First-principles data

Si: the Si(001) surface with 1 B, 2 Cl and 2 H added, structure 903d76 / PBEsol / E − E_initial: -0.40 eV